Calculated properties

crystal  space group  case  theory  calculated E_g [eV]  experiment
TaMoCN  P3m1  P3m1-type order, 19% pairs of dissimilar atoms  r2SCAN  0.00  -
InS  P63/mmc  -  DD-r2SCANH  2.19  InS (β, orthorhombic, Pnnm): band gap 2.07 eV (indirect)